Q: What does RPBE at r2SCAN's lattice give for a lithium substitutional on gallium in monoclinic gallia (Ga site with CN = 6, q = -2, Cs defect geometry)?
A: The mean distance from Li to 3 O neighbours (for the defect's Li) is 2.000 Å.